Ag2Co2Cu3 (space group Cm)
functional: PBEsol
near-Fermi-level density of states (DOS, window half-width ≈ 0.2 eV): 0.711 states/eV per atom
spin polarization near the Fermi level: -55.65 %
largest single-site spin moment (m_max): 1.635 Bohr magnetons

MoPt (space group Pmma), +3% biaxial strain in the (001) plane
functional: HSE06
near-Fermi-level density of states (DOS, window half-width ≈ 0.2 eV): 0.520 states/eV per atom
mean magnitude of the group velocity on the Fermi surface: 4.616 10⁵ m/s

3R-CuLaO2, -1.5% biaxial strain parallel to (11-20)
functional: TASK
computed Eg (direct): 3.185 eV

HfCo4Al5 (space group P4/mmm)
functional: PBEsol
computed band gap Eg: 0.0 eV

C4MoSi2Zr (space group P3m1), P3m1 site ordering, fraction of unlike pairs = 10%
functional: r²SCAN+D3(BJ)-ATM
atomic volume: 12 Å³ per atom

MgIrRhAl (space group F-43m), +2% biaxial strain in the (001) plane
functional: SOGGA
computed band gap Eg: 0.0 eV

Ti4TaAl5 (space group P4/mmm)
functional: PBEsol
atomic volume: 16 Å³ per atom

Fe4IrNiGe2 (space group P-4m2)
functional: HISS
computed band gap Eg: 0.0 eV

Pd3ScZn2 (space group P4/mmm)
functional: PET-OMat-S (machine-learned potential)
G_VRH: 33.51 GPa
Young's modulus (Voigt–Reuss–Hill average): 92.18 GPa
elastic stiffness coefficient c11: 140.1 GPa
elastic stiffness coefficient c12: 128.0 GPa
elastic stiffness coefficient c13: 93.49 GPa
elastic stiffness coefficient c33: 203.7 GPa

Br2Cl4CsNbRb (space group I-4m2), [001] axis strained uniaxially by +1.5%
functional: PBEsol
near-Fermi-level density of states (DOS, window half-width ≈ 0.2 eV): 1.117 states/eV per atom
strain energy Es: 0.235 meV/atom
uniaxial stress (tension positive): 0.201 GPa

CrNiPdPt (space group P2/m), +0.8% biaxial strain parallel to (010)
functional: PBEsol
atomic volume: 13 Å³ per atom

Mo3O8Ta (space group R-3)
functional: MS0
total magnetic moment per atom: 0.6 Bohr magnetons per atom